Computed values

PBEsol predicts that AlBaGa$_{2}$Zn [Imm2] has a Debye temperature Θ$_{D}$ from the average sound velocity of 301.4 K. SOGGA gives BiCaCu [Pnma] a Debye temperature Θ$_{D}$ from the average sound velocity of 241.7 K. PBEsol predicts that Ag$_{2}$Au$_{4}$Sn$_{3}$ [C2/m] has a Debye temperature Θ$_{D}$ from the average sound velocity of 145.7 K. r2SCAN gives IrCuZn6 [Pmm2] a Debye temperature Θ$_{D}$ from the average sound velocity of 321.2 K. PBEsol gives Cd$_{4}$MnRh$_{2}$ [P4/mmm] a Debye temperature Θ$_{D}$ from the average sound velocity of 229.8 K. HSE06 gives Yb$_{2}$O$_{2}$Se (ytterbium oxide selenide) [P$\bar{3}$m1] (at 3 GPa) a Debye temperature Θ$_{D}$ from the average sound velocity of 379.6 K. PBEsol predicts that Al4SnSb2Se [I-42m] (on the lattice of Ga4SnSb2Se) has a Debye temperature Θ$_{D}$ from the average sound velocity of 280.0 K. HSE06 predicts that PdZr [P4/nmm] has a Debye temperature Θ$_{D}$ from the average sound velocity of 309.5 K. r2SCAN gives La$_{3}$Ru$_{2}$Sn$_{3}$ [C2/m] a Debye temperature Θ$_{D}$ from the average sound velocity of 234.2 K. PBEsol gives K2PbTa2O7 [I4/mmm] a Debye temperature Θ$_{D}$ from the average sound velocity of 383.9 K. PBEsol gives Ca2Sc3Se6 [C2/m] a Debye temperature Θ$_{D}$ from the average sound velocity of 332.1 K. PBEsol gives CoFeGeTi [F$\bar{4}$3m] a Debye temperature Θ$_{D}$ from the average sound velocity of 457.9 K.